{"formula": "interstitial C at the asymmetric 52.2° grain boundary (3 -4 0)/(2 -11 10) (Σ75) in bcc Mo", "case": "site ranked 87 of 140 from the most stable by a learned potential, 0.67 solute atoms per nm²", "xc": "DFT-r2SCAN", "shortest C–Mo interatomic distance [Å]": 1.98, "net atomic charge of the C solute from Bader analysis [e]": -1.55, "Voronoi volume of the C solute [Å³]": 9.3}